Crystal; Space group; System; Functional; Result
Ca6SO2I6; P-31m; -; vdW-DF-cx; "elastic stiffness coefficient c13 11.38 GPa; elastic stiffness coefficient c33 43.50 GPa; elastic stiffness coefficient c44 11.24 GPa; ν (Hill average) 0.273"
MoNi2Ga; P4/mmm; -; DFT (PBEsol); "elastic stiffness coefficient c13 184.6 GPa; elastic stiffness coefficient c33 265.1 GPa; elastic stiffness coefficient c44 138.1 GPa; ν (Hill average) 0.317; isotropic aggregate V_P 5.938 km s⁻¹; aggregate shear-wave velocity V_S 3.075 km s⁻¹"
Rb3K2LiBi2; R-3m; -; HSE06 hybrid DFT; "elastic stiffness coefficient c13 2.33 GPa; elastic stiffness coefficient c33 27.57 GPa; elastic stiffness coefficient c44 2.40 GPa; ν (Hill average) 0.300"
TiMnPd6; P4/mmm; external pressure of 10 GPa; HSE06 hybrid DFT; "elastic stiffness coefficient c13 191.9 GPa; elastic stiffness coefficient c33 254.9 GPa; elastic stiffness coefficient c44 116.0 GPa; maximum spin magnetic moment on a single atom 4.437 Bohr magnetons; ν (Hill average) 0.351; isotropic aggregate V_P 5.318 km s⁻¹"
Fe2NiZnN; P4/mmm; -; SOGGA; "elastic stiffness coefficient c13 123.9 GPa; elastic stiffness coefficient c33 376.4 GPa; elastic stiffness coefficient c44 87.94 GPa; maximum spin magnetic moment on a single atom 1.821 Bohr magnetons; ν (Hill average) 0.288; isotropic aggregate V_P 6.465 km s⁻¹"
MgRuCo2C; P4/mmm; -; r2SCAN meta-GGA; "elastic stiffness coefficient c13 46.59 GPa; elastic stiffness coefficient c33 414.6 GPa; elastic stiffness coefficient c44 59.16 GPa; maximum spin magnetic moment on a single atom 1.210 Bohr magnetons; orbital moment m_orb of the most strongly magnetic element 0.040 Bohr magnetons; ν (Hill average) 0.305"
MgY2Ni9; R3m; -; DFT (PBEsol); "elastic stiffness coefficient c13 96.47 GPa; elastic stiffness coefficient c33 266.1 GPa; elastic stiffness coefficient c44 64.94 GPa; maximum spin magnetic moment on a single atom 0.217 Bohr magnetons; ν (Hill average) 0.308; isotropic aggregate V_P 5.644 km s⁻¹"
Mn4Sb2AsP; P-3m1; -; r2SCAN meta-GGA; "elastic stiffness coefficient c13 66.53 GPa; elastic stiffness coefficient c33 97.97 GPa; elastic stiffness coefficient c44 48.58 GPa; maximum spin magnetic moment on a single atom 4.068 Bohr magnetons; ν (Hill average) 0.315; isotropic aggregate V_P 4.389 km s⁻¹"
Ga4C2SSe; I-4; -; DFT (PBEsol); "elastic stiffness coefficient c13 85.90 GPa; elastic stiffness coefficient c33 160.9 GPa; elastic stiffness coefficient c44 81.93 GPa; ν (Hill average) 0.270; isotropic aggregate V_P 6.096 km s⁻¹; aggregate shear-wave velocity V_S 3.420 km s⁻¹"
BaPbZn2O2S2; P3m1; -; rev-vdW-DF2; "elastic stiffness coefficient c13 47.69 GPa; elastic stiffness coefficient c33 90.34 GPa; elastic stiffness coefficient c44 27.67 GPa; ν (Hill average) 0.324"
TaOF2; P4/mmm; -; r2SCAN meta-GGA; "elastic stiffness coefficient c13 31.89 GPa; elastic stiffness coefficient c33 594.9 GPa; elastic stiffness coefficient c44 27.00 GPa; ν (Hill average) 0.362; isotropic aggregate V_P 5.960 km s⁻¹; aggregate shear-wave velocity V_S 2.772 km s⁻¹"
RbSbTe2; R3m; -; vdW-DF2; "elastic stiffness coefficient c13 15.61 GPa; elastic stiffness coefficient c33 42.07 GPa; elastic stiffness coefficient c44 13.40 GPa; ν (Hill average) 0.276; isotropic aggregate V_P 2.991 km s⁻¹; aggregate shear-wave velocity V_S 1.664 km s⁻¹"
MgHg2ZnTe4; P-4m2; -; r2SCAN meta-GGA; "elastic stiffness coefficient c13 35.04 GPa; elastic stiffness coefficient c33 53.80 GPa; elastic stiffness coefficient c44 21.10 GPa; ν (Hill average) 0.333; isotropic aggregate V_P 3.154 km s⁻¹; aggregate shear-wave velocity V_S 1.577 km s⁻¹"
LaSeH; P-6m2; -; DFT (PBEsol); "elastic stiffness coefficient c13 37.69 GPa; elastic stiffness coefficient c33 154.7 GPa; elastic stiffness coefficient c44 50.85 GPa; optical transition energy (median) 4.934 eV; ν (Hill average) 0.229; isotropic aggregate V_P 4.843 km s⁻¹"
VCuIn2; P4/mmm; -; N12; "elastic stiffness coefficient c13 92.61 GPa; elastic stiffness coefficient c33 149.1 GPa; elastic stiffness coefficient c44 58.69 GPa; ν (Hill average) 0.309; isotropic aggregate V_P 4.520 km s⁻¹; aggregate shear-wave velocity V_S 2.378 km s⁻¹"
H4PbNCl3; R3; -; r²SCAN+rVV10; "elastic stiffness coefficient c13 24.57 GPa; elastic stiffness coefficient c33 40.60 GPa; elastic stiffness coefficient c44 10.95 GPa; ν (Hill average) 0.401; isotropic aggregate V_P 3.413 km s⁻¹; aggregate shear-wave velocity V_S 1.386 km s⁻¹"